Simulation summary

With DD-RSH-CAM, we obtain for interstitial P in MgAl2O4 spinel (space group Fd-3m) (remark: a lower state may be missing; the guest may have taken a host atom's site; an unsure finite-size correction; the host's gap may be too wide; this method missed its lab check) a transition level ε(+5/+3) measured from the VBM of 4.39 eV and a transition level ε(+5/+3) measured down from the CBM of 4.85 eV.
With rev-vdW-DF2//r²SCAN+rVV10, we obtain for the reaction SiH2Cl* + H* → SiH2* + HCl(g) (elimination from an adsorbed fragment; the group's Cl leaves with the other site's H) at two bonded surface atoms (Si-SiH2Cl and C-H) on 4H-SiC(11-20) slab with the remaining surface sites capped by H atoms (simulation cell of area 1.07 nm²) (remark: not checked against measurements; the reference surface relaxed to a lower form) an energy of reaction including desorption of the gaseous product of 2.95 eV, a ΔE_rxn to the adsorbed products, prior to product desorption of 2.75 eV and a desorption energy of the gas-phase product of 0.20 eV.
Calculations on the intermediate in the aqueous oxidation of the Ge-H bond of GeH(GeH3)(OH)-H (a cluster model of germanium) by H2O2 (3 further explicit waters, etchant at 1 mol/L, multistep oxidation; at this point: adduct) with B3LYP-D4/C-PCM yield a Ge–H distance to the leaving group of 1.539 Å.
With PBEsol ΔSCF on r²SCAN+rVV10 geometries, we obtain for a surface O atom (bonded to 3 Hf; 2.7 Å below the adsorbate-free surface's top heavy atom) beside intact adsorbed Cl2 on HfO₂(001) (monoclinic, clean surface) (adsorbed at an areal density of 0.95/nm²) (remark: its lab check passed, but had no case like this; the surface is metastable, as it has a lower form; partly dissociated, with a bond stretched by over 18%; at best metastable, as a reacted form is lower; a bond of the surface opens) a BE(O 1s) relative to E_vac of the surface prior to adsorption (single-line experimental calibration) of 535.82 eV and an O 1s relative binding energy (substrate line set to zero) of -0.36 eV.